formula  case  functional  remark  interaction energy (0.45 Å apart) [eV]
an isolated pair of neutral Si and Sn atoms  lowest electronic state found, relative to the separate atoms  scalar-relativistic PBE0  not checked against measurements; the basis may hold a barely bound electron too tightly  1770.6